First-principles data

Crystal & Symmetry & Case & Method & Remark & Result \\
\hline
CaLaAuZn & F-43m & Cu substituting for Au, 1 in 8 & PBEsol & - & density of states within about 0.4 eV of the Fermi level 0.679 states/eV per atom \\
La2Pd4Zn3In & P-4m2 & - & TM & - & density of states within about 0.4 eV of the Fermi level 0.627 states/eV per atom \\
K2AuBr4 & P4/mmm & neutral Br-on-Au antisite, 28-atom cell & r2SCAN+SOC & - & density of states within about 0.4 eV of the Fermi level 0.315 states/eV per atom \\
VFe$_{2}$Ni & P4/mmm, no. 123 & neutral v$_{Ni}$, 32-atom supercell & PBEsol & doubtful & density of states within about 0.4 eV of the Fermi level 0.895 states/eV per atom; spin polarisation near the Fermi level -35.91 %; net spin moment of the cell 20.15 μB; largest spin moment on one atom 1.772 μB \\
Ti$_{3}$IrRhIn$_{3}$ & P$\bar{6}$, no. 174 & neutral V$_{Ti}$, 24-atom supercell & HSE06 & - & density of states within about 0.4 eV of the Fermi level 0.435 states/eV per atom \\
Hf$_{3}$Zn$_{3}$N & Fd$\bar{3}$m, no. 227 & S$_{N}$, 1 out of 4 & HSE06 & - & density of states within about 0.4 eV of the Fermi level 0.468 states/eV per atom \\
SrMg$_{6}$Al$_{2}$ & P4/mmm, no. 123 & neutral V$_{Al}$, 72-atom supercell & WC & - & density of states within about 0.4 eV of the Fermi level 0.449 states/eV per atom \\
Sc$_{2}$Ni$_{5}$Cu$_{5}$ & Pmmm, no. 47 & La$_{Sc}$ (next to 10 Cu and 8 Ni), 1 out of 4 & rev-vdW-DF2 & - & density of states within about 0.4 eV of the Fermi level 0.681 states/eV per atom \\